Calculations on Co at the Σ9 (111)/(-1-15)[1-10] asymmetric tilt grain boundary in fcc Cu (substituting for Cu, 1.0 solute atoms per nm²) with r²SCAN (remark: a lower structure may exist; the solute's site lies off the boundary plane) yield a shortest Co-Cu distance of 2.43 Å and an expansion normal to the boundary, relative to the clean one of 0.01 Å.